Computed values

| Formula | Method | Remark | Shortest bond from adsorbate Ru to surface Al [Å] | Shortest bond from adsorbate O to surface Al [Å] | Shortest bond from adsorbate Cl to surface Al [Å] | Longest Ru-C bond length within the adsorbate [Å] | Longest C-O bond length within the adsorbate [Å] | Ru-Cl bond length within the adsorbate [Å] |
|---|---|---|---|---|---|---|---|---|
| Ru(CH₃)Cl(CO)₃ on the Al-terminated (100) surface of RuAl | rev-vdW-DF2 | some starts fell apart, so it may be short-lived | 2.78 | 2.08 | 2.32 | 2.19 | 1.21 | 2.61 |